Pb5SnS4Se2 [C2/m], +3% uniaxial strain along [010] | r2SCAN meta-GGA | hole mass (harmonic mean over directions): 0.148 m_e
lithium indium telluride [No. 140] | DFT (PBE) | mean electron effective mass: 0.22 m_e
Sc2InAl3N6 [Amm2], +1% biaxial strain in the (001) plane | PET-OMAD-S (machine-learned potential) | volume: 10.2 Å³/atom
hexagonal indium nitride, -0.8% (0001) biaxial strain | DFT-LDA | energy relative to the unstrained cell: 1.831 meV/atom | mean in-plane stress, positive in tension: -2.161 GPa